Computed values

SiO2 (#15) was studied in HSE06, where its computed band gap Eg equals 7.43 eV. As measured, SiO2 (phase not stated) has a band gap of 9.0 eV (300 K).

YFeGe (#139) was studied in r2SCAN, where its intraband plasma frequency equals 2.88 eV, its r.m.s. Fermi speed equals 3.31 ×10⁵ m/s, its figure of merit ρ0λ equals 22.2 ×10⁻¹⁶ Ω m², its lowest free-carrier plasma energy equals 2.47 eV, its largest intraband plasma frequency equals 3.06 eV and its resistivity scaling figure of merit ρλ for the best axis equals 19.7 ×10⁻¹⁶ Ω m².